DFT results

compound, symmetry, system, method, remark, result
In₆AlGaAs₄Sb₄, "Pm, no. 6", -, PBE, -, mixing enthalpy with respect to R3m In₃GaAs₂Sb₂ and R3m In₃AlAs₂Sb₂ 0.354 meV atom⁻¹
SrCeO₃, "P3m1, no. 156", "(112̄0) face, 5.8 Å film", PBE, -, E_vac − E_VBM 4.23 eV
ordered InTe₀.₅Se₀.₅, "R3m, no. 160", "two-dimensional structure, 1 layer", PBE+D3(BJ), doubtful, E_vac − E_VBM 5.29 eV
SnCuO₂, "P4mm, no. 99", "two-dimensional structure, 2 layers", LDA, doubtful, density of states N(E) averaged over approximately E_F ± 0.2 eV 0.269 states/eV per atom
CdZn4Se5, R3m, "(11-20) surface, 8.1 Å film", SCAN, -, electron affinity 3.80 eV
epsilon-FeSi, P213, -, MACE-MPA-0 (machine-learned potential), -, mean atomic volume 10.7 Å³/atom
MgCd₄S₄Te, "I4̄m2, no. 119", -, PBE, -, lowest zone-center optical phonon frequency (negative if imaginary) 27.87 1/cm
Cd₂SeSO₈, "Pm, no. 6", "neutral Cd vacancy (V_Cd) (site 2 of 2), 24-atom cell, from the pure elements", r2SCAN, doubtful: it includes the strain energy of another functional's geometry, formation energy E_f 6.70 eV